Relaxed structures from a DFT study of interstitial C near the interface of SiO2 on the polar faces of 4H-SiC (model 3)

They can include metastable forms and reference structures, such as a clean host or a free molecule. Learned potentials proposed many of the starting structures, and made any amorphous part.

A periodic cell (C92H8O62Si119, charge -2), relaxed in r2SCAN:
281
Lattice="11.0972 0 0 -0.4268 11.089 0 -0.2774 0.1456 26.3739" pbc="T T T"
C 3.29 7.466 0.531
C 4.127 4.508 0.592
C 0.062 0.062 0.726
C 8.041 0.795 0.673
C 5.05 1.556 0.677
C 10.129 3.019 0.745
C 7.137 3.778 0.674
C 1.15 5.214 0.736
C 0.339 8.162 0.748
C 5.523 9.651 0.665
C 2.459 10.475 0.696
C 1.951 2.21 0.757
C 9.297 5.97 0.783
C 6.321 6.719 0.751
C 8.528 8.992 0.819
Si 3.719 2.761 1.229
Si 2.063 8.734 1.208
Si 9.79 1.264 1.284
Si 6.747 2.042 1.316
Si 8.848 4.249 1.331
Si 5.849 4.997 1.31
Si 2.853 5.739 1.261
Si 8.039 7.212 1.349
Si 5.009 7.946 1.291
Si 4.212 10.919 1.271
Si 0.724 3.506 1.368
Si -0.1 6.448 1.367
Si 10.261 9.448 1.398
Si 7.187 10.186 1.375
Si 1.657 0.531 1.615
C 2.209 9.15 2.932
C 9.735 1.276 3.206
C 6.752 2.051 3.198
C 3.738 2.756 3.155
C 8.822 4.222 3.219
C 5.843 4.998 3.197
C 2.873 5.664 3.162
C -0.167 6.369 3.231
C 8.026 7.221 3.233
C 5.001 7.942 3.179
C 7.181 10.167 3.242
C 4.267 10.984 3.176
C 0.728 3.511 3.251
C 10.196 9.42 3.26
C 1.61 0.615 3.407
Si 6.342 0.338 3.848
Si 8.441 2.507 3.84
Si 5.439 3.266 3.816
Si 2.466 3.958 3.828
Si 7.564 5.482 3.838
Si 4.538 6.232 3.837
Si 6.721 8.43 3.843
Si 3.793 9.265 3.787
Si 3.358 1.05 3.875
Si 0.318 1.809 3.912
Si 10.511 4.7 3.868
Si 9.767 7.691 3.884
Si 0.796 9.888 3.932
Si 8.904 10.639 3.866
Si 1.498 6.631 4.012
C 1.821 8.297 4.09
C 6.315 0.307 5.745
C 8.429 2.502 5.745
C 5.443 3.255 5.724
C 2.47 3.951 5.742
C 7.569 5.473 5.741
C 4.562 6.213 5.74
C 6.726 8.42 5.741
C 3.808 9.218 5.712
C 3.338 1.035 5.777
C 0.312 1.796 5.797
C 10.529 4.707 5.769
C 9.737 7.686 5.784
C 0.723 9.987 5.832
C 8.865 10.64 5.763
C 1.548 6.725 5.905
Si 2.017 8.601 5.982
Si 5.853 4.988 6.349
Si 1.607 0.562 6.42
Si 9.714 1.274 6.382
Si 6.723 2.019 6.354
Si 3.745 2.747 6.373
Si 0.747 3.507 6.388
Si 8.842 4.225 6.367
Si 2.885 5.652 6.436
Si 8.015 7.202 6.364
Si 4.998 7.951 6.354
Si 10.165 9.426 6.408
Si 7.156 10.146 6.363
Si 4.181 10.889 6.383
Si -0.136 6.408 6.454
C 6.715 2.011 8.247
C 5.858 4.976 8.248
C 1.608 0.557 8.321
C 9.712 1.271 8.269
C 3.736 2.761 8.268
C 0.757 3.506 8.29
C 8.858 4.237 8.259
C 2.893 5.692 8.319
C -0.123 6.453 8.335
C 8.005 7.194 8.262
C 5.001 7.927 8.258
C 2.026 8.654 8.258
C 10.141 9.411 8.312
C 7.153 10.131 8.263
C 4.16 10.884 8.274
Si 7.147 3.743 8.846
Si 8.004 0.771 8.864
Si 4.996 1.519 8.879
Si 2.04 2.273 8.929
Si 10.141 2.994 8.88
Si 4.156 4.473 8.912
Si 1.174 5.23 8.929
Si 9.28 5.969 8.908
Si 6.294 6.709 8.866
Si 3.276 7.449 8.893
Si 0.353 8.192 8.919
Si 8.444 8.907 8.918
Si 5.435 9.646 8.878
Si 2.444 10.353 8.882
Si 10.565 11.135 8.927
C 7.995 0.759 10.746
C 7.153 3.744 10.718
C 4.988 1.523 10.773
C 2.04 2.282 10.848
C 10.141 2.984 10.771
C 4.146 4.473 10.81
C 1.167 5.231 10.837
C 9.299 5.97 10.796
C 6.307 6.705 10.758
C 3.292 7.422 10.84
C 8.446 8.895 10.846
C 5.436 9.639 10.777
C 2.447 10.395 10.813
C 0.326 8.2 10.875
C 10.55 11.144 10.853
Si 6.714 2.01 11.293
Si 8.87 4.234 11.326
Si 5.869 4.977 11.321
Si 1.604 0.545 11.438
Si 9.662 1.281 11.43
Si 0.734 3.507 11.424
Si 8.01 7.151 11.446
Si 5.01 7.909 11.391
Si 7.145 10.127 11.39
Si 4.157 10.877 11.388
Si 3.756 2.767 11.479
Si 2.867 5.697 11.477
Si -0.096 6.474 11.467
Si 2.041 8.686 11.484
Si 10.144 9.425 11.513
C 6.71 1.991 13.11
C 5.852 4.982 13.144
C 8.899 4.246 13.155
C 1.6 0.58 13.335
C 0.703 3.51 13.313
C 5.021 7.878 13.278
C 7.131 10.105 13.275
C 4.181 10.875 13.284
C 9.606 1.292 13.367
C -0.071 6.481 13.4
C 8.018 7.106 13.385
C 2.072 8.715 13.443
C 3.787 2.774 13.47
C 2.859 5.671 13.455
C 10.145 9.455 13.495
Si 6.311 0.326 13.776
Si 3.353 1.016 13.923
Si 0.234 1.786 13.852
Si 8.278 2.645 13.874
Si 5.641 3.294 13.904
Si 10.509 4.754 13.896
Si 7.531 5.261 13.899
Si 4.625 6.137 13.871
Si 6.731 8.349 13.855
Si 1.641 6.99 14.041
Si 9.708 7.679 14.028
Si 3.843 9.155 13.969
Si 8.77 10.655 14.006
Si 2.384 3.91 14.054
Si 0.798 9.984 14.073
C 7.157 3.72 15.129
O 6.421 0.541 15.4
O 0.087 1.853 15.471
O 10.217 4.822 15.537
O 4.846 5.945 15.491
H 9.694 7.644 15.514
O 6.693 8.257 15.488
O 3.416 0.841 15.554
O 4.208 9.138 15.613
O 8.443 10.678 15.65
O 2.044 3.632 15.7
O 1.756 7.18 15.69
O 1.004 10.234 15.73
H 7.162 3.712 16.215
Si 1.009 2.636 16.532
Si 5.533 8.746 16.504
Si 7.09 11.098 16.457
Si 2.392 0.159 16.598
Si 10.516 4.869 17.117
Si 4.704 6.048 17.082
Si 1.858 6.744 17.239
O 6.284 9.95 17.299
O 1.698 1.434 17.355
O 7.88 1.205 17.467
O -0.002 3.413 17.534
O 0.591 5.854 17.542
O 3.173 5.864 17.513
O 5.199 7.535 17.526
O 5.509 4.864 17.81
O 2.727 10.524 17.814
O 9.322 5.481 18.036
O 1.828 7.852 18.419
Si 7.585 1.664 18.964
O 7.032 3.182 19.027
Si 5.72 4.107 19.218
O 10.511 7.646 19.431
Si 2.585 10.527 19.424
Si 9.635 6.261 19.451
O 4.463 3.176 19.64
O 6.508 0.684 19.693
Si 0.916 8.215 19.721
O 8.984 1.597 19.776
O 1.159 9.828 19.837
O 3.838 9.616 19.921
O 8.184 6.668 20.014
O 3.066 0.935 20.058
O 5.977 5.227 20.352
O 10.435 5.171 20.361
O 5.904 7.887 20.488
Si 3.837 2.177 20.767
Si 6.778 6.561 20.792
Si 4.789 8.93 21.035
O 1.37 7.621 21.167
Si 6.269 0.603 21.31
Si 9.045 1.686 21.385
O 5.013 1.541 21.683
O 2.895 3.034 21.748
O 9.412 3.185 21.813
Si 10.352 4.492 21.828
O 5.582 10.158 21.754
O 10.112 0.647 21.982
O 7.591 1.249 21.976
O 3.837 8.093 22.02
O 2.788 5.676 22.055
Si 2.485 7.254 22.291
O 7.103 6.409 22.369
O 0.686 4.139 22.458
Si 2.292 4.245 22.632
O 9.624 5.563 22.765
O 8.778 9.634 23.252
Si 8.244 6.009 23.438
Si 9.51 11.071 23.446
O 2.045 7.573 23.843
O -0.117 11.112 24.09
O 2.717 4.19 24.198
O 8.676 7.289 24.297
O 9.015 0.835 24.443
Si 8.07 8.755 24.421
O 7.744 4.922 24.483
O 6.463 8.637 24.484
O 5.279 4.09 24.598
O 7.17 2.439 24.662
O 4.124 6.381 24.69
O 3.983 9.095 24.659
O 5.961 11.115 24.656
Si 3.216 7.699 25.033
Si 3.935 4.814 25.11
Si 7.594 0.996 25.205
Si 6.757 3.874 25.209
Si 5.395 9.68 25.193
Si 0.836 0.508 25.542
O 1.847 10.8 25.648
O 1.276 2.107 25.696
O 8.534 9.454 25.783
H 4.782 1.699 25.953
H 9.9 3.196 26.022
H 0.812 5.336 26.012
H 6.073 6.851 26.03
H -0.021 8.271 26.025
H 9.037 6.12 26.07

A periodic cell (C92H8O62Si119, charge -2), relaxed in r2SCAN:
281
Lattice="11.0972 0 0 -0.4268 11.089 0 -0.2774 0.1456 26.3739" pbc="T T T"
C 4.125 4.502 0.595
C 3.264 7.494 0.585
C 0.036 0.067 0.73
C 8.032 0.795 0.671
C 5.031 1.53 0.696
C 1.962 2.192 0.741
C 10.13 3.025 0.719
C 7.137 3.771 0.673
C 1.16 5.225 0.71
C 6.3 6.716 0.728
C 5.509 9.65 0.673
C 9.295 5.972 0.761
C 0.326 8.181 0.778
C 8.508 8.99 0.811
C 2.412 10.414 0.838
Si 3.717 2.758 1.234
Si 9.775 1.28 1.28
Si 6.739 2.034 1.317
Si 0.731 3.51 1.329
Si 8.855 4.258 1.325
Si 5.851 4.994 1.303
Si 2.86 5.744 1.265
Si 8.022 7.202 1.33
Si 5.007 7.944 1.305
Si 4.185 10.888 1.288
Si -0.107 6.455 1.355
Si 2.013 8.663 1.387
Si 10.228 9.459 1.41
Si 7.178 10.185 1.383
Si 1.623 0.553 1.618
C 9.73 1.3 3.19
C 6.731 2.03 3.198
C 3.73 2.77 3.156
C 0.756 3.508 3.218
C 8.857 4.25 3.213
C 5.861 4.987 3.185
C 2.885 5.737 3.166
C -0.104 6.451 3.209
C 8.01 7.21 3.187
C 5.002 7.949 3.19
C 7.166 10.168 3.247
C 4.168 10.893 3.197
C 2.024 8.669 3.266
C 10.18 9.479 3.253
C 1.621 0.56 3.4
Si 8.447 2.531 3.836
Si 5.442 3.267 3.814
Si 2.465 4.013 3.82
Si 7.585 5.504 3.826
Si 4.585 6.223 3.825
Si 6.304 0.301 3.853
Si 3.345 1.059 3.881
Si 0.317 1.806 3.9
Si 10.576 4.76 3.85
Si 1.584 6.944 3.888
Si 9.741 7.773 3.938
Si 6.735 8.426 3.864
Si 3.726 9.17 3.864
Si 8.884 10.67 3.891
Si 0.75 9.895 3.965
C 9.041 8.129 5.634
C 6.3 0.315 5.743
C 8.435 2.574 5.735
C 5.449 3.266 5.717
C 2.486 3.996 5.731
C 7.571 5.484 5.733
C 4.633 6.208 5.727
C 10.496 7.741 5.651
C 6.543 8.479 5.746
C 3.353 1.076 5.768
C 0.337 1.813 5.782
C 10.605 4.718 5.755
C 1.775 6.903 5.77
C 3.677 9.2 5.757
C 0.782 10.012 5.818
C 8.863 10.784 5.76
Si 6.734 2.037 6.338
Si 8.879 4.289 6.35
Si 5.887 4.979 6.342
Si 7.179 10.154 6.344
Si 1.634 0.597 6.393
Si 9.714 1.352 6.372
Si 3.761 2.78 6.362
Si 0.778 3.509 6.378
Si 2.971 5.695 6.377
Si 0.107 6.376 6.422
Si 7.781 7.236 6.393
Si 4.921 7.962 6.367
Si 1.976 8.683 6.386
Si 10.131 9.43 6.359
Si 4.171 10.902 6.369
C 6.727 2.021 8.233
C 8.879 4.251 8.242
C 5.866 4.978 8.244
C 7.157 10.142 8.249
C 1.612 0.563 8.301
C 9.723 1.296 8.261
C 3.743 2.77 8.257
C 0.777 3.507 8.283
C 2.901 5.708 8.284
C -0.065 6.439 8.312
C 7.98 7.186 8.277
C 4.988 7.93 8.272
C 2.024 8.672 8.294
C 10.14 9.411 8.283
C 4.162 10.891 8.264
Si 8.017 0.78 8.847
Si 7.165 3.754 8.831
Si 5.011 1.532 8.864
Si 2.048 2.278 8.918
Si 10.157 3.009 8.871
Si 4.164 4.48 8.896
Si 1.198 5.222 8.933
Si 9.3 5.978 8.863
Si 6.289 6.705 8.883
Si 3.292 7.435 8.918
Si 0.319 8.19 8.908
Si 8.443 8.911 8.878
Si 5.446 9.654 8.869
Si 2.452 10.396 8.901
Si 10.561 11.136 8.9
C 8.005 0.768 10.733
C 7.166 3.753 10.706
C -0.113 0.06 10.834
C 4.998 1.53 10.76
C 2.05 2.284 10.839
C 10.154 2.995 10.762
C 4.151 4.482 10.799
C 1.186 5.231 10.837
C 9.317 5.983 10.767
C 6.304 6.709 10.766
C 3.292 7.429 10.844
C 8.452 8.902 10.826
C 5.442 9.646 10.77
C 2.455 10.4 10.812
C 0.333 8.205 10.861
Si 6.726 2.018 11.28
Si 8.885 4.249 11.308
Si 5.877 4.98 11.316
Si 1.605 0.552 11.431
Si 9.671 1.289 11.414
Si 0.745 3.51 11.419
Si 8.022 7.16 11.426
Si 5.016 7.918 11.391
Si 7.157 10.134 11.375
Si 4.171 10.885 11.383
Si 3.764 2.773 11.468
Si 2.876 5.697 11.482
Si -0.086 6.477 11.455
Si 2.041 8.692 11.485
Si 10.146 9.431 11.496
C 6.719 1.998 13.098
C 8.909 4.257 13.14
C 5.859 4.985 13.139
C 1.606 0.586 13.327
C 0.712 3.516 13.308
C 5.027 7.885 13.275
C 7.14 10.112 13.263
C 4.19 10.883 13.279
C 9.616 1.299 13.354
C -0.061 6.488 13.39
C 8.027 7.112 13.37
C 2.079 8.722 13.438
C 3.795 2.78 13.462
C 2.869 5.677 13.455
C 10.153 9.461 13.482
Si 6.324 0.334 13.768
Si 0.24 1.792 13.844
Si 6.741 8.356 13.844
Si 3.36 1.023 13.917
Si 8.289 2.653 13.858
Si 5.651 3.298 13.898
Si 10.518 4.761 13.887
Si 7.541 5.268 13.887
Si 4.636 6.142 13.868
Si 1.649 6.996 14.039
Si 9.716 7.685 14.016
Si 3.852 9.163 13.965
Si 8.779 10.662 13.993
Si 2.392 3.914 14.05
Si 0.803 9.991 14.066
C 7.172 3.725 15.118
O 6.437 0.551 15.393
O 3.421 0.845 15.548
O 0.094 1.856 15.464
O 10.225 4.829 15.529
O 4.858 5.952 15.487
H 9.703 7.652 15.502
O 6.704 8.262 15.477
O 4.218 9.146 15.609
O 8.457 10.683 15.638
O 2.052 3.635 15.695
O 1.765 7.189 15.688
O 1.009 10.239 15.724
H 7.183 3.716 16.204
Si 7.106 11.104 16.449
Si 1.014 2.64 16.526
Si 5.546 8.752 16.495
Si 2.397 0.164 16.593
Si 10.522 4.876 17.11
Si 4.717 6.055 17.078
Si 1.867 6.749 17.237
O 6.298 9.956 17.289
O 1.703 1.439 17.35
O 7.904 1.202 17.467
O 0.001 3.418 17.525
O 0.601 5.856 17.535
O 3.186 5.874 17.509
O 5.215 7.54 17.52
O 5.521 4.867 17.802
O 2.731 10.529 17.812
O 9.328 5.489 18.029
O 1.831 7.853 18.423
Si 7.604 1.663 18.963
O 7.048 3.179 19.018
Si 5.733 4.102 19.206
Si 9.634 6.265 19.448
O 10.511 7.649 19.429
Si 2.589 10.529 19.422
O 4.476 3.167 19.62
O 6.525 0.682 19.69
Si 0.916 8.219 19.722
O 8.998 1.596 19.785
O 1.161 9.833 19.832
O 3.839 9.615 19.921
O 8.181 6.671 20.009
O 3.071 0.937 20.059
O 5.982 5.218 20.346
O 10.434 5.172 20.356
O 5.891 7.873 20.508
Si 3.849 2.182 20.758
Si 6.778 6.552 20.794
Si 4.784 8.93 21.044
O 1.362 7.632 21.173
Si 6.279 0.603 21.306
Si 9.056 1.688 21.395
O 5.024 1.544 21.674
O 2.919 3.058 21.735
O 9.412 3.193 21.817
Si 10.36 4.495 21.825
O 5.585 10.16 21.751
O 10.127 0.66 22.006
O 7.601 1.244 21.979
O 3.821 8.117 22.039
O 2.778 5.7 22.085
Si 2.467 7.279 22.312
O 0.695 4.129 22.445
O 7.111 6.381 22.367
Si 2.299 4.252 22.631
O 9.648 5.574 22.767
O 8.735 9.647 23.248
Si 8.259 6 23.437
Si 9.5 11.064 23.458
O 2.008 7.617 23.855
O -0.124 11.033 24.11
O 2.725 4.177 24.198
O 8.665 7.293 24.288
O 9.018 0.853 24.448
Si 8.047 8.754 24.42
O 7.784 4.895 24.478
O 6.441 8.623 24.493
O 5.293 4.165 24.593
O 7.122 2.429 24.659
O 4.048 6.411 24.734
O 3.961 9.114 24.675
O 5.964 11.102 24.657
Si 3.923 4.831 25.117
Si 3.158 7.744 25.068
Si 7.587 0.997 25.204
Si 6.761 3.881 25.206
Si 5.384 9.676 25.201
Si 0.825 0.403 25.57
O 1.374 1.977 25.684
O 8.521 9.461 25.776
O 1.748 10.554 25.78
H 4.763 1.655 25.972
H 9.886 3.202 25.995
H 0.85 5.35 25.985
H 9.058 6.115 26.049
H 6.013 6.856 26.008
H 0.056 8.348 26.055

A periodic cell (C92H8O62Si119, charge -1, net moment 1 μB), relaxed in r2SCAN:
281
Lattice="11.0972 0 0 -0.4268 11.089 0 -0.2774 0.1456 26.3739" pbc="T T T"
C 3.303 7.474 0.537
C 4.132 4.515 0.591
C 0.063 0.069 0.728
C 8.046 0.801 0.667
C 5.053 1.563 0.667
C 1.959 2.216 0.746
C 10.134 3.025 0.738
C 7.142 3.784 0.67
C 1.157 5.224 0.739
C 6.332 6.723 0.749
C 5.53 9.658 0.66
C 2.457 10.472 0.725
C 9.307 5.977 0.785
C 0.358 8.175 0.784
C 8.538 8.996 0.819
Si 3.725 2.769 1.22
Si 2.087 8.725 1.229
Si 9.789 1.271 1.278
Si 6.753 2.048 1.306
Si 8.851 4.254 1.324
Si 5.855 5.001 1.303
Si 2.862 5.745 1.257
Si 8.047 7.217 1.347
Si 5.026 7.951 1.283
Si 4.222 10.928 1.253
Si 0.727 3.512 1.358
Si -0.094 6.454 1.373
Si 10.264 9.458 1.406
Si 7.195 10.193 1.366
Si 1.654 0.553 1.606
C 2.22 9.106 3.002
C 3.74 2.76 3.149
C 9.735 1.279 3.202
C 6.75 2.053 3.192
C 0.732 3.514 3.245
C 8.822 4.222 3.214
C 5.848 5.002 3.193
C 2.881 5.671 3.166
C -0.175 6.372 3.242
C 8.029 7.224 3.232
C 5.01 7.952 3.177
C 7.185 10.17 3.236
C 4.268 10.993 3.162
C 10.21 9.429 3.277
C 1.613 0.621 3.398
Si 6.349 0.343 3.842
Si 8.439 2.509 3.838
Si 5.442 3.269 3.815
Si 2.47 3.956 3.83
Si 7.568 5.483 3.839
Si 4.552 6.23 3.838
Si 6.731 8.434 3.842
Si 3.85 9.3 3.8
Si 3.361 1.061 3.874
Si 0.312 1.816 3.911
Si 10.504 4.695 3.871
Si 9.754 7.695 3.891
Si 8.901 10.647 3.87
Si 1.487 6.582 4.02
Si 0.788 9.949 3.971
C 1.767 8.277 4.07
C 6.301 0.297 5.738
C 8.423 2.499 5.741
C 5.44 3.252 5.72
C 2.467 3.948 5.74
C 7.568 5.472 5.739
C 4.561 6.206 5.738
C 6.718 8.419 5.738
C 3.77 9.192 5.7
C 3.33 1.033 5.771
C 0.306 1.797 5.793
C 10.528 4.704 5.768
C 9.732 7.687 5.785
C 0.712 9.991 5.847
C 8.856 10.642 5.764
C 1.554 6.724 5.906
Si 1.983 8.606 6.093
Si 1.6 0.574 6.431
Si 9.707 1.276 6.386
Si 6.716 2.014 6.355
Si 3.745 2.745 6.375
Si 0.744 3.505 6.393
Si 8.837 4.222 6.37
Si 5.854 4.982 6.351
Si 2.889 5.642 6.443
Si 8.008 7.199 6.369
Si 4.994 7.938 6.355
Si 10.144 9.427 6.419
Si 7.148 10.144 6.366
Si 4.166 10.882 6.377
Si -0.142 6.404 6.456
C 6.71 2.006 8.242
C 5.855 4.972 8.245
C 2.019 8.65 8.226
C 1.602 0.557 8.32
C 9.707 1.269 8.267
C 3.732 2.757 8.264
C 0.754 3.504 8.289
C 8.854 4.233 8.256
C 2.891 5.688 8.317
C -0.125 6.45 8.33
C 8.001 7.192 8.26
C 4.996 7.924 8.252
C 10.134 9.41 8.312
C 7.148 10.128 8.261
C 4.154 10.876 8.263
Si 7.143 3.739 8.848
Si 7.999 0.769 8.866
Si 4.992 1.515 8.878
Si 2.037 2.273 8.934
Si 10.137 2.992 8.884
Si 4.155 4.468 8.916
Si 1.17 5.226 8.933
Si 9.274 5.965 8.909
Si 6.291 6.705 8.868
Si 3.276 7.44 8.895
Si 0.34 8.188 8.923
Si 8.436 8.904 8.923
Si 5.432 9.643 8.879
Si 2.439 10.357 8.883
Si 10.558 11.135 8.933
C 7.991 0.757 10.744
C 7.149 3.74 10.715
C 4.984 1.518 10.767
C 2.037 2.28 10.846
C 10.137 2.981 10.769
C 4.142 4.47 10.808
C 1.163 5.228 10.834
C 9.295 5.968 10.793
C 6.302 6.702 10.755
C 3.285 7.422 10.831
C 8.442 8.892 10.844
C 5.431 9.636 10.772
C 2.442 10.388 10.804
C 0.325 8.198 10.868
C 10.545 11.142 10.851
Si 6.709 2.006 11.293
Si 8.866 4.232 11.328
Si 5.865 4.973 11.323
Si 1.599 0.543 11.439
Si 9.656 1.279 11.433
Si 0.73 3.504 11.427
Si 8.006 7.148 11.448
Si 5.005 7.907 11.391
Si 7.141 10.124 11.392
Si 4.154 10.873 11.388
Si 3.752 2.764 11.482
Si 2.863 5.693 11.479
Si -0.1 6.471 11.469
Si 2.037 8.684 11.488
Si 10.14 9.423 11.516
C 6.705 1.989 13.107
C 5.848 4.98 13.143
C 8.895 4.243 13.153
C 1.596 0.578 13.331
C 0.698 3.508 13.311
C 5.015 7.875 13.273
C 7.127 10.102 13.272
C 4.176 10.873 13.279
C 9.602 1.29 13.365
C 2.855 5.669 13.45
C -0.075 6.48 13.397
C 8.013 7.104 13.382
C 2.068 8.712 13.437
C 3.783 2.771 13.466
C 10.142 9.452 13.491
Si 6.307 0.323 13.776
Si 3.349 1.014 13.923
Si 0.23 1.784 13.852
Si 8.273 2.643 13.875
Si 5.637 3.291 13.905
Si 10.504 4.752 13.897
Si 7.526 5.258 13.9
Si 4.622 6.134 13.872
Si 6.725 8.346 13.855
Si 1.638 6.988 14.042
Si 9.704 7.676 14.028
Si 3.839 9.153 13.968
Si 8.765 10.652 14.006
Si 2.379 3.907 14.054
Si 0.795 9.982 14.074
C 7.153 3.717 15.128
O 6.42 0.54 15.397
O 0.084 1.851 15.469
O 10.209 4.821 15.534
O 4.843 5.942 15.489
H 9.691 7.644 15.513
O 6.686 8.253 15.485
O 3.413 0.838 15.55
O 4.204 9.138 15.608
O 8.439 10.672 15.646
O 2.041 3.629 15.695
O 1.758 7.182 15.686
O 1.003 10.232 15.727
H 7.158 3.709 16.213
Si 1.006 2.635 16.533
Si 5.527 8.745 16.504
Si 7.087 11.096 16.457
Si 2.39 0.157 16.599
Si 10.51 4.87 17.116
Si 4.7 6.045 17.083
Si 1.857 6.744 17.237
O 6.279 9.948 17.296
O 1.696 1.433 17.353
O 7.883 1.203 17.463
O -0.005 3.415 17.53
O 0.585 5.859 17.532
O 3.168 5.857 17.506
O 5.19 7.534 17.523
O 5.509 4.865 17.811
O 2.727 10.523 17.814
O 9.317 5.482 18.035
O 1.83 7.85 18.418
Si 7.589 1.665 18.96
O 7.034 3.181 19.022
Si 5.724 4.106 19.218
Si 9.635 6.264 19.448
O 10.513 7.647 19.429
Si 2.587 10.528 19.425
O 4.466 3.177 19.642
O 6.517 0.682 19.691
Si 0.917 8.216 19.718
O 8.989 1.601 19.771
O 1.162 9.828 19.838
O 3.841 9.617 19.92
O 8.187 6.671 20.017
O 3.07 0.935 20.06
O 5.984 5.223 20.356
O 10.437 5.172 20.358
O 5.901 7.883 20.489
Si 3.844 2.176 20.768
Si 6.78 6.561 20.791
Si 4.791 8.931 21.034
O 1.37 7.62 21.166
Si 6.277 0.601 21.307
Si 9.051 1.688 21.379
O 5.022 1.54 21.683
O 2.907 3.034 21.757
O 9.416 3.186 21.816
Si 10.357 4.492 21.822
O 5.587 10.157 21.756
O 10.124 0.654 21.98
O 7.602 1.242 21.978
O 3.837 8.102 22.027
O 2.796 5.68 22.063
Si 2.486 7.258 22.285
O 7.107 6.415 22.371
O 0.691 4.14 22.455
Si 2.296 4.247 22.627
O 9.633 5.561 22.767
O 8.783 9.638 23.253
Si 8.254 6.014 23.431
Si 9.517 11.073 23.435
O 2.049 7.577 23.845
O -0.109 11.097 24.089
O 2.716 4.198 24.201
O 8.689 7.289 24.299
O 9.033 0.835 24.448
Si 8.086 8.755 24.421
O 7.75 4.936 24.489
O 6.478 8.641 24.5
O 5.282 4.093 24.6
O 7.183 2.448 24.659
O 4.133 6.39 24.703
O 3.99 9.105 24.662
O 5.969 11.123 24.654
Si 3.221 7.709 25.023
Si 3.937 4.819 25.101
Si 7.606 1.003 25.193
Si 6.765 3.883 25.199
Si 5.406 9.687 25.183
Si 0.834 0.493 25.537
O 1.295 2.088 25.692
O 1.828 10.757 25.679
O 8.563 9.448 25.788
H 4.788 1.709 25.943
H 9.902 3.199 26.015
H 0.816 5.353 26.015
H 6.083 6.858 26.028
H 9.051 6.13 26.071
H 0.02 8.295 26.059
